DFT results

rev-vdW-DF2 gives SiH₂I on N(CH₃)₂-covered, Si-terminated TaSi₂(101̄2) (N(CH₃)₂ coverage 3.9 nm⁻²) (1.53 nm² surface supercell) (remark: the surface itself rearranges; the layer rearranges into a higher form than its reference, and a lower one may exist; an adsorbed state may be short-lived) a shortest bond from adsorbate Si to surface Ta of 2.61 Å, a shortest bond from adsorbate Si to surface Si of 2.77 Å, a shortest bond from adsorbate H to surface Si of 1.72 Å, a shortest bond from adsorbate H to surface Ta of 1.88 Å, a longest Si-H bond length within the adsorbate of 1.72 Å and a Si-I bond length within the adsorbate of 2.56 Å.